Calculations on solid Zr(CH2tBu)(C5H5)2(Me) (CH2tBu has SMILES CC(C)(C)[CH2-]) (molecular crystal, space group Pbca, 8 formula units per primitive cell) with rev-vdW-DF2 yield a dens. of 1.429 g/cm³, a smallest lattice constant of 7.989 Å, a second-smallest lattice parameter, median(a, b, c) of 16.462 Å and a largest unit cell dimension of 21.743 Å.

Calculations on tetragonal P42/nmc HfO₂ containing 12.5 La atoms per 100 cation sites and 3.12 compensating vacancies per 100 O sites (dopants successively filling adjacent cation sheets normal to the polar phase's [010] direction) (stress-free, Hf28La4O62 cell) with r2SCAN+rVV10 (remark: the tetragonal cell is distorted, and is tetragonal only on average) yield a crystallographic density of 9.953 g/cm³ and an effective frequency of the polar phonons of 249 1/cm.

Calculations on solid CuTi2(OiPr)9Cl (molecular crystal, space group P-1, 2 formula units per primitive cell) with rev-vdW-DF2 yield a dens. of 1.324 g/cm³.

With PBEsol, we obtain for randomly distributed substitutional Sn on Rh sites in Rh in Fm3̄m, #225 (12.0 per 100 lattice sites) a volumetric mass density of 12.3 g/cm³ and a volume change relative to the perfect crystal with the same number of lattice sites (uncertainty at least 0.5 percentage points) of 5.3 %.

Calculations on randomly placed Pd atoms on Ti sites in TiSi2 in Fddd (11.9 per 100 lattice sites, or 36% of the Ti sites) with PBEsol yield a volumetric mass density of 4.98 g/cm³ and a volume change relative to the perfect crystal with the same number of lattice sites (uncertainty at least 0.5 percentage points) of 0.8 %.

With r2SCAN+rVV10, we obtain for tetragonal P42/nmc Hf₀.₅Zr₀.₅O₂ with Sr and W substituting 3.12% and 3.12% of the cations, respectively (stress-free, one quasi-random Hf15Zr15SrWO64 cell) a crystallographic density of 8.237 g/cm³ and an effective frequency of the polar phonons of 193 1/cm.

Calculations on Ca/Ta co-substituted Pca2₁ HfO₂ (Ca on 6.25% of cation sites, Ta on 12.5% of cation sites) (stress-free, one quasi-random Hf26Ta4Ca2O64 cell) with r2SCAN+rVV10 (remark: the atoms moved further after the cell was relaxed, which leaves some stress) yield a crystallographic density of 10.112 g/cm³ and an effective frequency of the polar phonons of 299 1/cm.

Calculations on randomly distributed substitutional Zn on Ru sites in Ru in P6₃/mmc, #194 (12.0 per 100 lattice sites) with PBEsol yield a volumetric mass density of 12.1 g/cm³ and a volume change relative to the perfect crystal with the same number of lattice sites (uncertainty at least 0.5 percentage points) of 0.2 %.

Calculations on solid Ta(C5H15N2Si)2(NHtBu)(NtBu) (C5H15N2Si has SMILES CN(C)[N-][Si](C)(C)C) (molecular crystal, space group P21/c, 4 formula units per primitive cell, hypothetical packing copied from the Nb analogue, an ordered model of a disordered crystal) with rev-vdW-DF2 yield a dens. of 1.418 g/cm³ and a lattice parameter along the unique axis of 29.853 Å.